| compound | symmetry | functional | Vzz(Y) [×10²¹ V/m²] | yttrium electric field gradient (EFG) asymmetry parameter | Vzz(Sn) [×10²¹ V/m²] | tin electric field gradient (EFG) asymmetry parameter | Vzz(Si) [×10²¹ V/m²] | silicon electric field gradient (EFG) asymmetry parameter |
|---|---|---|---|---|---|---|---|---|
| Si2 Sn1 Y2 | P4/mbm, #127 | DFT-r2SCAN | 6.28 | 0.39 | -18.4 | 0.00 | -3.36 | 0.50 |